Simulation summary

Compound, Symmetry, Theory, Energy of formation [eV per atom]
K2BaOsO4, I-4m2, r2SCAN, -1.83
BaCaPt2Sn4, Amm2, r2SCAN, -0.76